DFT results

1. Al2B3N5 (I-4m2), +2% biaxial strain in the (100) plane: HSEsol theoretical bandgap 3.52 eV
2. Cl₂H₂KNa₃O₂ (Pm): DFT (PBEsol) ⟨ε∞⟩ 2.511, long-wavelength index of refraction (isotropic average) 1.585